Calculated properties

## Mg2ZnO3 (C2/m)
r2SCAN meta-GGA results
self-trapping energy EST of a hole: 0.49 eV
self-trapped hole (STH) level above Ev: 1.49 eV

## Na₆O(SO₄)₂ (Fm3̄m)
r2SCAN meta-GGA results
self-trapping energy EST of a hole: 0.94 eV
self-trapped hole (STH) level above Ev: 1.92 eV

## LiCu₁₅InB₁₅S₃₂ (P4̄)
r2SCAN meta-GGA results
remark: no self-trapped carrier was found
self-trapping energy EST of a hole: 0.00 eV

## K₂Na₄(O₂)₃ (Pbca)
r2SCAN+rVV10 results
self-trapping energy EST of a hole: 0.95 eV
self-trapped hole (STH) level above Ev: 2.16 eV

## ZnGa2Cl4 (P21/c)
r2SCAN+rVV10 results
self-trapping energy EST of a hole: 1.46 eV
self-trapped hole (STH) level above Ev: 3.02 eV

## Al2H4BC2P2O8(PO4) (P-1)
r2SCAN meta-GGA results
remark: no self-trapped carrier was found
self-trapping energy EST of a hole: 0.00 eV

## K₁₇Mg₉CdOF₃₅ (I4mm)
r2SCAN+rVV10 results
self-trapping energy EST of a hole: 1.48 eV
self-trapped hole (STH) level above Ev: 2.99 eV

## NaAlGeO₄ (I4̄)
r2SCAN meta-GGA results
self-trapping energy EST of a hole: 1.09 eV
self-trapped hole (STH) level above Ev: 2.53 eV
O-site self-trapped hole (STH) level above the valence band edge: 2.53 eV